DFT results

Calculations on K₂HAsO₄·6H₂O [Cc] with r²SCAN yield an elastic constant (C11) of 39.1 GPa, an elastic constant (C12) of 20.2 GPa, an elastic constant (C13) of 17.9 GPa, an elastic constant (C22) of 32.5 GPa, an elastic constant (C23) of 18.1 GPa and an elastic constant (C33) of 38.7 GPa.